At the HSE06 ΔSCF on r2SCAN geometries level, a Ga atom (neighbours O at 1.82, 1.86 and 1.86 Å; H at 1.61 Å; nearest metal Ga at 3.02 Å; 1.61 Å from the defect) at an O vacancy holding one H (charge -1; as H on metal; the missing O was bonded to 3 Ga; nearest metals Ga at 1.9 Å, Ga at 2.1 Å, Ga at 2.4 Å, Ga at 2.7 Å and Ga at 3.4 Å) in amorphous In-Ga-O with In:Ga = 1:2 (remark: not checked against measurements; a learned potential made the glass; it may ionize in a larger cell; metals trap two of the electrons, and in HSE06 such forms are almost never as stable as charge +1; without the cell's charged background, about 0.2 eV higher per unit of positive charge) shows a Ga 2p core-level binding energy shift relative to the Ga average in the defect-free film of -0.07 eV.
At the r2SCAN+rVV10 level, a bilayer of GaSe-type Ga2SeTe (Te-Ga-Ga-Se from the bottom) on SnSe2 sliding from AbC AccA to AbC BaaB stacking (stacking notation starts at the bottom, capitals mark anions, common in-plane lattice imposed on the layers) (remark: not checked against measurements; rough, as the gap is nearly or fully closed) shows a change in the potential step ΔV = V(vacuum above) − V(vacuum below) of 23.7 mV, a switchable out-of-plane polarization P_2D (half the absolute change in dipole per area) of 0.105 pC/m, an interlayer binding energy (in AbC AccA stacking) of 16.25 meV/Å², a sliding energy barrier per cell from AbC AccA stacking of 24.45 meV per unit cell, an area-normalised sliding barrier out of AbC AccA stacking of 1.890 meV Å⁻² and a sliding barrier height leaving AbC BaaB stacking of 10.34 meV per unit cell.
According to DFT (r2SCAN), B trapped at a vacancy of Zr in ZrN (Fm-3m) (B next to 3 N) has a shortest B-N interatomic distance of 1.52 Å and an off-center displacement of B from the vacancy at the nearest ideal Zr site of 1.00 Å.
According to DFT (r2SCAN), an O atom (bonded to 3 Ga; 2.94 Å from the defect) at an O vacancy holding two H (charge +2; as one H on metal and a hydroxyl; the missing O was bonded to 2 Ga and 2 Zn; nearest metals Ga at 1.9 Å, Zn at 1.9 Å, Ga at 2.4 Å, Zn at 2.5 Å and Zn at 3.3 Å) in amorphous Ga-Zn-O with Ga:Zn = 2:1 (remark: such values missed their lab check; a learned potential made the glass) has a ¹⁷O quadrupole coupling constant (C_Q) of 6.03 MHz and an EFG asymmetry parameter η of 0.36.